DFT results

formula, functional, result
"solid solution of 40 mol% AlAs in GaAs, Mg-doped at a level of 10^19 cm⁻³, after growth at 650 °C with anion share 0.3", VASP (PBEsol), log10 hole carrier concentration (cm-3) 19.00; acceptor level EA 0.0352 eV; base-10 logarithm of the compensating charge per cubic centimeter 15.57; thermodynamic supersaturation 0.0917 eV
"GaSb grown in a hydrogen ambient (10^−3 bar, 400 °C, anion share 0.6) with Zn at a doping level of 10^18.2 cm⁻³ and given a post-growth anneal at 350 °C", VASP (PBEsol with hybrid band edges), log10 hole carrier concentration (cm-3) 18.20; base-10 logarithm of the compensating charge per cubic centimeter 12.55; base-10 logarithm of the equilibrium solubility in cm⁻³ 20.01; thermodynamic supersaturation -0.563 eV
"MoTe2, doped with 10^19.3 cm⁻³ Nb, grown at 800 °C with anion share 1", VASP (PBEsol), log10 hole carrier concentration (cm-3) 19.11; acceptor level EA 0.0592 eV; base-10 logarithm of the equilibrium solubility in cm⁻³ 20.71; thermodynamic supersaturation -0.492 eV
"CuGaO2:Mg ([Mg] = 10^20.7 cm⁻³, growth temperature 1100 °C, anion share 0.7, Cu share 1)", our DFT code (r²SCAN), log10 hole carrier concentration (cm-3) 20.29; base-10 logarithm of the compensating charge per cubic centimeter 15.79
4H-SiC with aluminum doping of 10^17.9 cm⁻³ for a growth temperature of 2200 °C and an anion share of 0.8, VASP (PBEsol with hybrid band edges), log10 hole carrier concentration (cm-3) 15.76; base-10 logarithm of the equilibrium solubility in cm⁻³ 20.33; thermodynamic supersaturation -1.77 eV
Zn-doped AlSb (10^19.95 cm⁻³) grown at 900 °C with an anion share of 0.6, HSE (33% exact exchange) defect energies in mass action, log10 hole carrier concentration (cm-3) 19.95; thermodynamic supersaturation -0.188 eV
Ta-doped WS2 (10^20 cm⁻³) grown at 900 °C with an anion share of 0.6, our DFT code (r²SCAN), log10 hole carrier concentration (cm-3) 20.00; thermodynamic supersaturation -0.404 eV
"GaAs grown in a hydrogen ambient (10^−1 bar, 675 °C, anion share 0.38) with Zn at a doping level of 10^16.4 cm⁻³ and given a post-growth anneal at 400 °C", VASP (PBEsol with hybrid band edges), log10 hole carrier concentration (cm-3) 16.39; base-10 logarithm of the equilibrium solubility in cm⁻³ 19.44; thermodynamic supersaturation -1.14 eV